Simulation summary

Calculations on intermetallic ZrCu₂Hg in Fm3̄m, cubic with r2SCAN+rVV10 yield a calculated band gap E_g of 0.00 eV.